Computed values

* monoclinic Ni₅Pd₃Si₈ (Pm): DFT-PBE distance from silicon to the closest atom in its first coordination shell 2.276 Å, longest Si–neighbour distance in the first coordination sphere 2.709 Å